the step Si2H6* + Br* -> SiH3SiH2* + HBr* on Si-terminated tetragonal WSi2(112) at 6.4 Br per nm² precoverage (1.24 nm² surface supercell) was studied in r²SCAN+rVV10//rev-vdW-DF2 (remark: the same calculation in rev-vdW-DF2 missed its lab check on clean surfaces' barriers; the layer has a lower arrangement that the search missed; the surface itself rearranges; the layer rearranges into a higher form than its reference, and a lower one may exist), where its energy of the transition state less that on the clean surface, both relative to the gas equals 1.57 eV.
Within G0W0@ωB97X-D3(BJ)//ωB97X-D3(BJ), gaseous Zn(allyl)Me (name: (allyl)(methyl)zinc) is found to have a binding energy of occupied level 1 (counted from the highest, with levels of like energy grouped) of 8.5 eV.
Within RPBE on r²SCAN+rVV10 geometries, a shorted capacitor of wurtzite Al0.67Sc0.33N (0001) between Pt(111) electrodes (8 cation planes thick, ordered alloy with zigzag chains of the rarer cation, fcc Pt strained to fit the film, abrupt single-domain model, with Nb in place of the metal of the electrode's first plane at its top interface, at the top electrode) (remark: the same calculation in r2SCAN+rVV10 missed its lab check; an electrode reconstructed; includes any change in the interface's bonding) is found to have a change in the electron barrier on polarization switching (pointing away from the electrode minus toward it) of -0.78 eV.
Within ωB97X-D3(BJ), the gas-phase conversion of SiCl(CH3)3 to SiBrCl(CH3)2 via protonolysis by HBr with release of CH4 is found to have a H-C distance (new bond in the second product) of 1.10 Å and a H-C Mayer bond order (new bond in the second product) of 1.00.
gaseous Mo(NtBu)2Cl2 (name: bis(tert-butylimido)dichloromolybdenum) was studied in binary-encounter-Bethe (BEB) theory on G0W0 levels//ωB97X-D3(BJ) (remark: not checked against measurements), where its electron-impact ionization rate coefficient (Maxwellian electrons, kT = 2 eV) equals 8.4e-16 m³/s, its electron-impact ionization rate coefficient (Maxwellian electrons, kT = 3 eV) equals 7.3e-15 m³/s, its electron-impact ionization rate coefficient (Maxwellian electrons, kT = 5 eV) equals 5e-14 m³/s and its electron-impact ionization rate coefficient (Maxwellian electrons, kT = 10 eV) equals 2.7e-13 m³/s.
the gas-phase dissociative ionization e⁻ + Hf(vinyl)4 → Hf(vinyl)3⁺ + C2H3 + 2 e⁻ was studied in CCSD(T)//ωB97X-D3(BJ) (remark: not checked against measurements), where its thermochemical threshold energy at 0 K equals 9.40 eV.
Within RPBE//rev-vdW-DF2, CH3N(CH)CH* → CH3NCH* + CH* on Pt(111) (remark: not checked against measurements) is found to have a reaction energy (each species adsorbed separately) of -0.37 eV.
Ga on Hf's site next to W on Hf's site in HfZrO4 (Pc) (polar orthorhombic phase, Hf and Zr in alternate (001) planes, charge -2, spin 3/2, about C1 symmetry, nucleus: W with 6 O at 2.05 to 2.20 Å, part of the defect and with the most spin) was studied in HSE06 (remark: transition-metal guests' couplings missed their lab check; much of the isotropic part may be the PAW potential's error; the PAW potential made test molecules' isotropic parts too large; the orbital term is left out, and may be large; the isotropic part lacks core polarization; in a test radical the isotropic part was over 25% off the all-electron value), where its isotropic ¹⁸³W hyperfine coupling a equals -144 MHz.